Simulation summary

Formula & System & Functional & Remark & Force on the projectile [eV/Å] & Distance from the projectile to the nearest Cl atom [Å] & Depth of the projectile (below the host's highest atom, negative above it) [Å] & Kinetic energy of the projectile [eV] \\
\hline
Cl-covered Si0.5Ge0.5(100)(2×1) (two Cl per dimer, one on each atom) & one impact of a neutral 50 eV Ar atom, incident at 75° from the normal, on a line that passes 1.85 Å from Cl 1.9 Å above the top and 1.08 Å from Cl 2.0 Å above the top, slab at 0 K, at the moment of the greatest force on the projectile & r2SCAN molecular dynamics & one trajectory, not a mean & 16.5 & 1.87 & -2.86 & 40.54 \\